Calculated properties

rVV10 predicts that CuCrBr4 (space group P2/m) has a unit-cell parameter a of 5.989 Å, a b-axis length of 3.726 Å, a c of 6.685 Å, a mass density of 4.849 g cm⁻³, a ⟨d_NN⟩ of 2.572 Å and a conventional unit cell angle β of 92.65 degrees. PBE predicts that Zr substituting for Sc (site 3 of 5) in Sc7InN8 (space group P2/m) (7.14% Zr) has a unit-cell parameter a of 5.559 Å, a b-axis length of 3.211 Å, a c of 10.64 Å, an average distance from the dopant site to its 6 nearest neighbors of 2.254 Å and a change in average atomic volume of 0.237 %. PBEsol gives B2 TiZn (space group Pm-3m) a unit-cell parameter a of 3.100 Å, a mass density of 6.313 g cm⁻³, a ⟨d_NN⟩ of 2.685 Å and a shortest interatomic contact of 2.685 Å. As measured, it has a = 3.146 Å (B2 (CsCl type)). PBEsol gives the point defect C_As in ordered AlP0.75As0.25 (space group I-42m) (doped at 1 in 4, biaxially strained by -0.5% in the (001) plane) a unit-cell parameter a of 5.495 Å, a c of 10.80 Å, an average distance from the dopant site to its 4 nearest neighbors of 2.006 Å and a change in average atomic volume of -2.622 %. r2SCAN gives the point defect Si_Al (site 3 of 3) in ordered Sc0.5Al0.5N (space group Cm) (1 out of 9) a unit-cell parameter a of 10.03 Å, a b-axis length of 3.004 Å, a c of 8.691 Å, an average distance from the dopant site to its 6 nearest neighbors of 2.007 Å and a change in average atomic volume of -0.526 %. PBEsol gives the point defect Ga_Cd in CdMg2Se4Sn (space group P4/mmm) (1 out of 4) a unit-cell parameter a of 3.996 Å, a c of 11.24 Å, an average distance from the dopant site to its 6 nearest neighbors of 2.770 Å and a change in average atomic volume of -0.646 %. PBEsol gives BInN2 (space group P3m1) a unit-cell parameter a of 3.040 Å, a c of 5.189 Å, a mass density of 6.143 g cm⁻³, a ⟨d_NN⟩ of 1.702 Å and an average nearest-neighbor distance around In (CN = 4) of 2.077 Å. PBE+D3(BJ) predicts that the point defect Zn_In (next to 1 In and 3 Te) in ordered InTe0.5Se0.5 (space group R3m) (with 7.14% zinc and -4.5% equibiaxial strain parallel to (0001) in the ordered crystal's frame) has a unit-cell parameter a of 3.995 Å, a c of 25.85 Å, an average distance from the dopant site to its 4 nearest neighbors of 2.628 Å and a change in average atomic volume of -1.432 %. PBE predicts that antifluorite K2Se (space group Fm-3m) has a unit-cell parameter a of 7.752 Å, a mass density of 2.241 g cm⁻³, a ⟨d_NN⟩ of 3.357 Å and an average nearest-neighbor distance around Se (CN = 8) of 3.357 Å. Measurements on K2Se (Fm-3m) find a = 7.68 Å (fluorite, X-ray diffraction) and a density of 2.29 g/cm³ (cubic, 298 K). PBE predicts that Co9Ta2Ti (space group Cmmm) has a unit-cell parameter a of 5.110 Å, a b-axis length of 15.33 Å, a c of 3.614 Å, a mass density of 11.03 g cm⁻³, a ⟨d_NN⟩ of 2.536 Å and an average nearest-neighbor distance around Ta (CN = 12) of 2.562 Å. PBE gives the point defect Si_Al in AlCTaTi (space group P-3m1) (1 out of 8) a unit-cell parameter a of 3.079 Å, a c of 13.74 Å, an average distance from the dopant site to its 12 nearest neighbors of 2.949 Å and a change in average atomic volume of -0.856 %. PBEsol predicts that the point defect Ge_Si in Si3Ti5 (space group P63/mcm) (8.33% Ge substitution) has a unit-cell parameter a of 7.412 Å, a c of 5.080 Å, an average distance from the dopant site to its 11 nearest neighbors of 2.720 Å and a change in average atomic volume of 0.350 %.